crystal  space group  system  functional  result
hexagonal Y2CuAgO4  P-6m2  superlattice period 1 + 1  HSE06+BSE  refractive index at λ = 589 nm from the Bethe–Salpeter equation 2.323
monoclinic Al2SeSBr2  Pm  -  rev-vdW-DF2  heat of formation -1.18 eV/atom
ZrCoGe  Pnma  -  DFT-PBEsol  density of states N(E) averaged over approximately EF ± 0.4 eV 0.722 states/eV per atom
tetragonal CoCu2Ni2  I4mm  -  DFT-PBEsol  cell volume per atom 10.7 Å3/atom